First-principles data

Calculations on Ru substituting for Fe in FeGe2 [I4/mcm] (1 in 8) with HISS yield a near-Fermi-level density of states (DOS, window half-width ≈ 0.4 eV) of 0.200 states/eV per atom, an electron spin polarization in an energy window around EF of 38.54 %, a total spin moment per cell of 16.65 μB and a highest spin magnetic moment among all atomic sites of 3.031 μB.

Calculations on neutral N in an interstitial position (N(i)) in Cr3GaC [#63] (30-atom cell) with DFT-r2SCAN (remark: doubtful) yield a near-Fermi-level density of states (DOS, window half-width ≈ 0.4 eV) of 0.631 states/eV per atom, an electron spin polarization in an energy window around EF of 7.85 %, a total spin moment per cell of 9.499 μB and a highest spin magnetic moment among all atomic sites of 2.375 μB.

Calculations on a neutral Pt vacancy defect (v(Pt)) (6-fold site) in ThPtAl [#157] (54-atom cell) with DFT-r2SCAN yield a near-Fermi-level density of states (DOS, window half-width ≈ 0.4 eV) of 0.516 states/eV per atom.

With WC, we obtain for Ca8Zn6CdIn [#65] a near-Fermi-level density of states (DOS, window half-width ≈ 0.4 eV) of 0.630 states/eV per atom.

Calculations on Pt substituting for Pd in HfPd [Cmcm] (1 in 12) with DFT (LDA) yield a near-Fermi-level density of states (DOS, window half-width ≈ 0.4 eV) of 0.701 states/eV per atom.

With DFT-PBEsol, we obtain for SnSTe [#160] a near-Fermi-level density of states (DOS, window half-width ≈ 0.4 eV) of 0.371 states/eV per atom.

With MGGAC, we obtain for Hf4TaSe10 [#164] a near-Fermi-level density of states (DOS, window half-width ≈ 0.4 eV) of 0.194 states/eV per atom.

With optB86b-vdW, we obtain for SrLaPd2As2 [#44] a near-Fermi-level density of states (DOS, window half-width ≈ 0.4 eV) of 0.386 states/eV per atom.